Computed values

We ran r²SCAN on Ge_{As} in Pt5GaAs [P4/mmm] (1 in 4) and found that its average DOS within approximately ±0.4 eV of the Fermi level is 0.258 states/eV per atom. We ran r²SCAN on Ga_{Zn} (site 1 of 5) in MgZn5SSe5 [Cm] (1 in 15) and found that its calculated largest gap near EF is 1.828 eV and its calculated ε(lowest unoccupied) − ε(highest occupied) is 0.000 eV. We ran r²SCAN on As_{Ge} (next to 2 Ge and 2 Si) in GeSi2 [Fmmm] (1 in 12) and found that its lattice constant a is 3.895 angstrom, its lattice parameter b is 9.473 angstrom, its c-axis length is 28.83 angstrom, its avg. dopant–NN distance (4 neighbors) is 2.464 angstrom and its volumetric strain based on volume per atom is 0.197 %. We ran OFR2 on the (0 0 1) face of CaIrGaAl [C2/m] (14.2 Å film) (remark: doubtful: it includes the strain energy of another functional's geometry) and found that its surface formation energy is 1.13 J m⁻².